First-principles data

Compound & Space group & Theory & Enthalpy of formation [eV per atom] \\
\hline
TiVSi$_4$ & #38 & DFT-PBE & -0.40 \\